compound, space group, system, functional, "phonon-limited resistivity at 300 K along the most conductive direction (r2SCAN, with any spin-orbit correction) [μΩ·cm]", "r2SCAN electrical resistivity anisotropy ratio (max/min, including any SOC correction)", phonon contribution to the resistivity at 77 K from Ziman's formula with the r2SCAN functional and any spin-orbit coupling (SOC) correction [μΩ·cm], "relative increase in electron-phonon resistivity with temperature at 300 K in r²SCAN (spin-orbit correction included, if any) [% per K]", Drude relaxation time at 300 K [fs], intraband plasma energy at the r2SCAN level [eV]
AlSc3N, "Pm-3m, No. 221", spin-orbit: if heavy, r²SCAN, 22.53, 1.00, 1.73, 0.418, 22.6, 3.10
AlTi4SiN2, "Pmmn, No. 59", spin-orbit: if heavy, r²SCAN, 12.95, 3.45, 1.13, 0.450, 17.6, 4.01